DFT results

a regular Si-O bond near the interface of Si4O5N2 on Si(001), 1.4 Å into the amorphous Si4O5N2 from interface 1, total charge 0, reaction: among the atoms of Si-O + HF, a step that breaks F-H and forms Si-F and O-H by r²SCAN+rVV10 (remark: one path at one site in one model; not checked against measurements) => energy of the initial state with respect to the neutral site plus free HF -0.52 eV, final-state energy, E_FS, with the bare neutral site and HF in the gas phase as the energy zero -0.05 eV
a regular Si-Si bond near the interface of SiO2 on Si(001) (model 2), 1.9 Å into the Si from interface 1, total charge 0, reaction: Si-Si + HF → Si-F + H-Si by DFT-HSE06 (remark: one path at one site in one model; an end point may not be fully relaxed; the path dips below its start; the reactants have a lower arrangement; not checked against measurements) => energy of the initial state with respect to the neutral site plus free HF 0.11 eV